At the r2SCAN meta-GGA level, V4N3 (space group R-3m) shows a calculated band gap of 0.00 eV.

According to BEEF-vdW, PtCu2Al3 (space group P-3m1) has a density of states within about 0.2 eV of the Fermi energy of 0.235 states/eV per atom.

According to WC, CdZnO2 (space group I-42d) (remark: doubtful: it includes the strain energy of another functional's geometry) has an E_form of -1.37 eV per atom.

At the HSE06 hybrid DFT level, Nb6Cr5Ni (space group #71) (-1.2% uniaxial strain along [001]) shows a mean atomic volume of 14.4 A^3/atom.

At the DFT (PBEsol) level, Au2PbSb (space group #123) shows a lowest ω_opt(Γ) (< 0 if imaginary) of 26.07 cm-1.

At the r2SCAN meta-GGA level, PbSbSe2I (space group #12) (at 1.5 GPa) shows an effective mass of electrons of 0.28 m0.

At the DFT (PBEsol) level, CrPd6Au2 (space group #12) (remark: not the ground state) shows a magnetic moment of 0.36 μ_B/atom.

At the PBEsol+DMFT level, CrNi2Al (space group #221) (remark: not the ground state) shows a largest paramagnetic-state d-shell local moment at long times of 3.232 μB and a maximum short-time (τ = 0) d-shell moment of 3.535 μB.